Mg4IrPdSi2 (P-6m2) was studied in r2SCAN, where its u$_{rms}$ of Si along c at 298 K equals 0.100 Å and its rms vibrational amplitude of silicon in a direction perpendicular to c at 298 K equals 0.069 Å.
SrPtRuO6 (P312) (at 300 K) was studied in r2SCAN, where its median speed of the phonons responsible for heat conduction along the easiest heat-flow direction equals 2.0 km/s and its median lifetime of heat-carrying phonons along the direction of highest thermal conductivity equals 9.3 ps.
Within r2SCAN with spin–orbit coupling, Cu$_2$Ga$_2$STe$_3$ (No. 5) (remark: The undoped crystal's own electrons and holes change the coefficient by 10 μV/K or more up to 10¹⁸ per cm³ at 900 K, and the second set's often at heavier doping and lower temperature too. Those values hang on the gap, and on giving electrons and holes the same relaxation time. r2SCAN usually makes a gap too narrow. HSE06 gives these bands a gap of 1.36 eV) is found to have an electrical conductivity per relaxation time σ/τ of the undoped material at 600 K of 0.0023 ×10¹⁸ per Ω m s and an electrical conductivity per relaxation time σ/τ of the undoped material at 900 K of 0.053 ×10¹⁸ per Ω m s.
EuAl3(BO3)4 (C2) (at 600 K) was studied in r2SCAN, where its phonon frequency below which 50% of the heat is carried equals 156 1/cm and its phonon frequency below which 90% of the heat is carried equals 425 1/cm.